| compound | space group | system | theory | remark | result | experimental value |
|---|---|---|---|---|---|---|
| alpha-cristobalite GeO2 | - | Co replacing Ge (Co(Ge)), 1 in 8 | LDA | - | computed energy separation between the highest filled and lowest empty states 0.693 eV | - |
| Al1 Au14 Mg1 | P4/mmm | neutral vacancy on the Au sublattice (V(Au)) (site 5 of 5), 32-atom cell | PBEsol | - | density of states N(E) averaged over approximately EF ± 0.4 eV 0.321 states/eV per atom | - |
| Hg1 S2 Sn1 | P3m1 | Br replacing S (Br(S)) (site 1 of 2), 1 in 18 | vdW-DF3-opt2 | doubtful: it includes the strain energy of another functional's geometry | substitution energy E_sub -0.09 eV | - |
| Au3 Pd2 Sn2(100) slab | C2/m | 13.8 Å film | HSE06 | - | work function Φ 4.49 eV | - |
| Ag3 Pt2(101) slab | I4/mmm | 5.5 Å film | HSE06 | doubtful: it includes the strain energy of another functional's geometry | surface energy 1.28 J/m^2 | - |
| Ir2CoNi | I-4m2 | - | r2SCAN | - | elastic stiffness constant C13 231.9 GPa; elastic stiffness constant C33 524.1 GPa; elastic stiffness constant C44 211.4 GPa; isotropic Poisson ratio (VRH) 0.275; longitudinal sound speed in the polycrystalline material 5.660 km s⁻¹; polycrystalline transverse sound velocity 3.153 km s⁻¹ | - |
| Y2NBi | P4/nmm | (100) surface, 11.3 Å film | r2SCAN+rVV10 | - | density of states N(E) averaged over approximately EF ± 0.2 eV 0.106 states/eV per atom | - |
| Hf2 Se8 Ti1 Zr1 | C2/m | nanosheet, 2 layers | HSE06+D3 | - | computed minimum direct band gap 0.803 eV | - |
| Cr1 Mn2 Si1(110) slab | Fm-3m | 5.9 Å film | PBEsol | doubtful | magnetization M 0.36 μ_B/atom | - |
| Al3 As4 In3 P2 | C222 | neutral antisite As on the Al sublattice (As(Al)) (next to 4 As), 24-atom cell, from the pure elements | rev-vdW-DF2 | doubtful: it includes the strain energy of another functional's geometry | E_form 2.49 eV | - |
| Ag1 Se4 Si1 Sn1 | C2 | - | MACE-MPA-0 (machine-learned potential) | - | average volume per atom 29.9 Å3/atom | - |
| CaMg2Ag4 | I4/mmm | - | r2SCAN | - | density of states N(E) averaged over approximately EF ± 0.4 eV 0.345 states/eV per atom | - |
| Mo1 Nb3 W4 | P4/mmm | neutral vacancy on the Nb sublattice (V(Nb)) (site 2 of 2), 32-atom cell | PBEsol | - | density of states N(E) averaged over approximately EF ± 0.4 eV 0.635 states/eV per atom | - |
| Os1 Sb1 Ta1 | - | thin (110)-oriented layer, about 13 Å thick (on the ordered crystal's own axes), with As for the outermost Sb | PBEsol | - | density of states N(E) averaged over approximately EF ± 0.2 eV 0.348 states/eV per atom | - |
| Ga2BiSbO8 | Cmmm | (100) surface, 9.7 Å film | N12 | doubtful: it includes the strain energy of another functional's geometry | surface energy 1.56 J/m^2 | - |
| Co1 Ge1 Sn1(110) slab | F-43m | 6.2 Å film | PBEsol | - | work function Φ 4.60 eV | - |
| Al1 Co2 Cu2(101) slab | I4/mmm | 8.2 Å film | HISS | doubtful: the cells may be in different spin or electronic states, so their differences needn't come from the stated change | magnetization M 0.74 μ_B/atom | - |
| S1 Se1 Sn1 | R3m | neutral H interstitial defect (H(i)), 24-atom cell, from the pure elements | r2SCAN+D3(BJ)-ATM | doubtful: it includes the strain energy of another functional's geometry | E_form 0.48 eV | - |
| CdSiP2 | I-42d | Ga substituting for Si, 1 in 8 | r2SCAN+D3(BJ) | - | computed maximum gap around the Fermi energy 1.548 eV; computed energy separation between the highest filled and lowest empty states 0.000 eV | undoped CdSiP2 (I-42d): band gap 2.2 eV |
| S6 Se1 Sn4 Te1 | R3m | - | HSE06 | - | computed maximum gap around the Fermi energy 0.993 eV; computed energy separation between the highest filled and lowest empty states 0.993 eV | - |
| CuAgHgSnS2Se2 | P1 | - | PET-OMAD-S (machine-learned potential) | - | polycrystalline transverse sound velocity 1.633 km s⁻¹; θD from elastic constants 190.5 K | - |
| Nb1 Te4 Zr1 | C2/m | nanosheet, 1 layer | rVV10 | - | work function Φ 4.76 eV | - |
| L12 Ni3Ge | Pm-3m | (311) surface, 4.3 Å film | WC | - | density of states N(E) averaged over approximately EF ± 0.2 eV 1.098 states/eV per atom | - |
| Al4 As3 In1 Sb2 | Cm | - | BLYP+D3 | doubtful: it includes the strain energy of another functional's geometry | formation energy -0.54 eV atom⁻¹ | - |
| Ag1 In1 Ti1(100) slab | C2/m | 7.1 Å film | r2SCAN | - | surface energy 1.21 J/m^2 | - |
| Ba6 C8 Co1 Fe1 | P-1 | - | PBEsol | - | average volume per atom 20.0 Å3/atom | - |
| Mg1 Na2 Se4 Sn1(100) slab | I-4 | 17.2 Å film | PBEsol | - | ionization potential 5.89 eV | - |
| LuAuAl | P31m | neutral Lu vacancy, 27-atom cell, from the pure elements | HSE06 | doubtful: it includes the strain energy of another functional's geometry | E_form 3.42 eV | - |
| Ta2NbGe2 | P4/mbm | (100) surface, 10.2 Å film | HSE06 | - | density of states N(E) averaged over approximately EF ± 0.2 eV 0.344 states/eV per atom | - |
| Ga3 Ir1 Zr2 | R-3m | - | PBEsol | - | density of states N(E) averaged over approximately EF ± 0.4 eV 0.678 states/eV per atom | - |
| Ge4 Ir1 Rh3 Y2 | P-4m2 | - | r2SCAN | - | density of states N(E) averaged over approximately EF ± 0.4 eV 0.435 states/eV per atom | - |
| Mg2 Pd3 Sn2 | R3m | - | r2SCAN | - | length of lattice vector a 4.514 Å; unit-cell parameter c 21.90 Å; density ρ 7.801 g/cm^3; average nearest-neighbor distance 2.725 Å; shortest interatomic distance 2.700 Å | - |